[a collision-limit estimate on PBE0-D3(BJ)] gas-phase reaction IrH(PF3)4 → IrH(PF3)3 + PF3 (remark: not checked against measurements): maximum possible log10 k∞ at 200 °C, k∞ in s⁻¹ = 0.6
[a collision-limit estimate on CCSD(T)//PBE0-D3(BJ)] the gas-phase reaction NbCl5(AsH3) → NbCl5 + AsH3 (remark: not checked against measurements; at the collision or kT/h limit): maximum possible log10 k∞ at 300 °C, k∞ in s⁻¹ = 13.1
[a collision-limit estimate on ωB97M(2)//PBE0-D3(BJ)] gas-phase reaction HfCl(OMe)3 → Hf(OMe)3 + Cl (remark: not checked against measurements): maximum possible log10 k∞ at 200 °C, k∞ in s⁻¹ = -39.3, maximum possible log10 k∞ at 300 °C, k∞ in s⁻¹ = -29.3, maximum possible log10 k∞ at 400 °C, k∞ in s⁻¹ = -22.3
[a collision-limit estimate on ωB97M-V//PBE0-D3(BJ)] the gas-phase reaction [InMe2(NEt2)]2 → 2 InMe2(NEt2) (remark: not checked against measurements): maximum possible log10 k∞ at 200 °C, k∞ in s⁻¹ = -2.2, maximum possible log10 k∞ at 300 °C, k∞ in s⁻¹ = 1.7
[a collision-limit estimate on ωB97M-V//PBE0-D3(BJ)] gas-phase reaction Mn(Me-amd)2 → Mn(Me-amd) + Me-amd, Me-amd: N,N'-dimethylacetamidinato (remark: not checked against measurements): maximum possible log10 k∞ at 200 °C, k∞ in s⁻¹ = -22.4, maximum possible log10 k∞ at 300 °C, k∞ in s⁻¹ = -14.9, maximum possible log10 k∞ at 400 °C, k∞ in s⁻¹ = -9.7
[a collision-limit estimate on r2SCAN-D4//PBE0-D3(BJ)] the gas-phase reaction InMe2(SiCl3) → InMe2 + SiCl3 (remark: not checked against measurements): maximum possible log10 k∞ at 200 °C, k∞ in s⁻¹ = -8.4, maximum possible log10 k∞ at 300 °C, k∞ in s⁻¹ = -3.6, maximum possible log10 k∞ at 400 °C, k∞ in s⁻¹ = -0.2
[a collision-limit estimate on PBE0-D3(BJ)] gas-phase reaction [RhCl(PF3)2]2 → 2 RhCl(PF3)2 (remark: not checked against measurements): maximum possible log10 k∞ at 200 °C, k∞ in s⁻¹ = -5.7, maximum possible log10 k∞ at 300 °C, k∞ in s⁻¹ = -1.1, maximum possible log10 k∞ at 400 °C, k∞ in s⁻¹ = 2.2
[a collision-limit estimate on PBE0-D3(BJ)] the gas-phase reaction Hf(OMe)3(OSiMe3) → Hf(OMe)3 + OSiMe3 (remark: not checked against measurements): maximum possible log10 k∞ at 200 °C, k∞ in s⁻¹ = -40.2, maximum possible log10 k∞ at 300 °C, k∞ in s⁻¹ = -29.6, maximum possible log10 k∞ at 400 °C, k∞ in s⁻¹ = -22.1